Crystal & Theory & Remark & Energy difference between substitutional Rh and the most stable state of Rh there [eV] & Energy difference between the substitutional Rh–vacancy pair on Ru sites and the most stable state of Rh there [eV] \\
\hline
Rh diffusion along the (10-11)[1-210] symmetric tilt grain boundary in hcp Ru & r²SCAN & this method missed its lab check & 0.00 & 1.85 \\